IrBeB3 [Pmn21] / DFT (PBEsol) / net magnetic moment 0.00 μB per atom
Li2Ti2NiPdIn2 [P-4m2] / DFT (r2SCAN) / net magnetic moment 0.00 μB per atom
LN-type ZnSnO3 / hybrid DFT (HSE06) / net magnetic moment 0.00 μB per atom
Al3SiCN3 [P3m1] / DFT (r2SCAN) / net magnetic moment 0.00 μB per atom
BiSc6Se5 [C2/m] / DFT (r2SCAN) / net magnetic moment 0.00 μB per atom
C2/c FeSiO3 clinopyroxene / r2SCAN+U / net magnetic moment 0.00 μB per atom
BaSr2PbTe4 [Pmm2] / r2SCAN+rVV10 / net magnetic moment 0.00 μB per atom
K2Ge2S5·H2O [P1] / DFT (r2SCAN) / net magnetic moment 0.00 μB per atom
CuAu3Ga2Al2Te8 [P2] / DFT (r2SCAN) / net magnetic moment 0.00 μB per atom
Zr3Ru5SiSb2 [P3m1] / DFT (r2SCAN) / net magnetic moment 0.00 μB per atom
Ca2Cu9Au [Cmmm] / DFT (r2SCAN) / net magnetic moment 0.00 μB per atom
Mg4HgS5 [R3m] / hybrid DFT (HSE06) / net magnetic moment 0.00 μB per atom
CoAl2BO6 [Pnma] / r2SCAN+U / net magnetic moment 0.00 μB per atom
Hf2ZrTcO [P4/mmm] / DFT (PBEsol) / net magnetic moment 0.00 μB per atom
BiInSe2 [P4/mmm] / r2SCAN+rVV10 / net magnetic moment 0.00 μB per atom
TaMo3 [Imma] / DFT (r2SCAN) / net magnetic moment 0.00 μB per atom
Cu2SnSiS4 [P3121] / r2SCANh / net magnetic moment 0.00 μB per atom
Pa3Ge2 [P4/mbm] / DFT (r2SCAN) / net magnetic moment 0.00 μB per atom
B2S3 [Cmc21] / HSE06+D3 / net magnetic moment 0.00 μB per atom
YAgP2S6 [P-31c] / HSE06+D3 / net magnetic moment 0.00 μB per atom
SrHf2N3 [P-3m1] / DFT (r2SCAN) / net magnetic moment 0.00 μB per atom
K2BaYSe3Br [P21/m] / DFT (r2SCAN) / net magnetic moment 0.00 μB per atom
MnFeNi2B4 [Pmm2] / DFT (r2SCAN) (remark: the magnetic order is undecided) / net magnetic moment 0.06 μB per atom
PrNbO4 [C2/c] / hybrid DFT (HSE06) (remark: 4f moments left out) / net magnetic moment 0.00 μB per atom